rock-salt SiC in Fm-3m
functional: PET-MAD-S 1.6 (machine-learned potential)
energy relative to the R3m structure: 794.1 meV/atom